{"formula": "rhombohedral BiFeO3", "sg": "R3c", "xc": "r2SCAN", "calculated lowest direct bandgap [eV]": 1.95}
{"formula": "Cs2LiMnO4", "sg": "Pmn21, no. 31", "xc": "r²SCAN+U", "remark": "the magnetic order is undecided", "magnetic moment [μB/atom]": 0.2}
{"formula": "ZnHfF6", "sg": "R-3, no. 148", "xc": "PBE", "magnetic moment [μB/atom]": 0.0}
{"formula": "CdSiTe3", "sg": "C2/m, no. 12", "xc": "vdW-DF3-opt2", "ΔHf [eV per atom]": -0.1}
{"formula": "Ba3TeO4Cl2", "sg": "Amm2", "xc": "r2SCAN", "magnetic moment [μB/atom]": 0.0}
{"formula": "Co3BeB4", "sg": "Pm", "xc": "PBE", "crystallographic density Dx [g/cm³]": 6.22, "ΔE vs. competing phases [meV/atom]": 35, "energy of cohesion [eV per atom]": 5.75, "total density of states (TDOS) at EF [per eV per atom]": 0.43}
{"formula": "Mg2Cu2BeSi", "sg": "Ama2, no. 40", "xc": "r2SCAN", "ΔHf [eV per atom]": -0.2}
{"formula": "CdMnO2", "sg": "P3m1, no. 156", "xc": "r²SCAN+U", "calculated energy band gap [eV]": 0.1}